interstitial H atom in the vicinity of the a-La₂O₃/a-SiO₂ interface (3.5 Å into the amorphous SiO2 from interface 2, bonded to 1 O at charge +1, bonded to 1 Si at charge -1) was studied in HISS (remark: one site in one model; a metastable level in HSE06; its depth differs with its charge; the same calculation in HSE06 missed its lab check), where its transition level above valence band of amorphous La2O3 (0/-1) equals 2.23 eV.